Formula & System & Method & Remark & Specific resistance added to the clean boundary's [fΩ m²] & Specific resistance [fΩ m²] & Mean electron reflection probability [%] & Landauer conductance per area [×10¹⁵ S/m²] \\
\hline
B at the Σ3 (110) twist grain boundary in bcc W & interstitial, 2.35 solute atoms per nm² & PBEsol + spin-orbit coupling + Landauer transport & the same calculation in r2SCAN missed its lab check on pure metals' clean boundaries; the functionals differ widely on the added resistance; may not be converged & -0.14 & 1.50 & 52.9 & 0.3531 \\